Calculated properties

HCl-assisted H2O2 oxidation of the Si–H bond in Si(SiH3)2F-H in water (Si cluster model), multi-step oxidation pathway, 3 extra explicit waters, 1 mol L⁻¹ pre-associated etchant; ωB97M-V/C-PCM//B3LYP-D4 (remark: this method missed its lab check); Gibbs free energy of the reactant complex relative to the separated reactants at 25 °C 17.4 kJ mol⁻¹; G_rel of the intermediate (adduct, 25 °C, separated reactants as reference) 76.8 kJ mol⁻¹; Gibbs free energy change from the free reactants to the second transition state (H–O bond forms as the Si–H and O–O bonds break) at 25 °C 122.9 kJ mol⁻¹; relative Gibbs energy of the post-reaction complex (25 °C, separated reactants as zero) -429.3 kJ mol⁻¹